| Formula | Symmetry | System | Functional | Remark | γ_surf [J m-2] |
|---|---|---|---|---|---|
| inverse spinel Mg2SnO4 | Imma | (110) surface | r2SCAN meta-GGA | may be polar | 1.9 |
| CdCu2GeTeSe3(010) surface | Cm | - | r2SCAN meta-GGA | - | 0.4 |
| Bi2AlS4Br | C2/m | (20-3) surface | r2SCAN+D4 | - | 0.3 |
| BaBiO(BO3) | Pnma | (100) surface | r2SCAN meta-GGA | - | 0.4 |
| Sr2NaO(021) surface | Cmme | - | r2SCAN meta-GGA | - | 0.3 |
| L12 Rh3Zr(111) surface | Pm-3m | - | r2SCAN meta-GGA | - | 2.3 |
| Au31TlS16(01-12) surface | R-3m | - | r2SCAN meta-GGA | perhaps lowered by a distortion | 0.5 |
| Bi8Zn3La4(102) surface | I-42m | - | r2SCAN+rVV10 | - | 0.8 |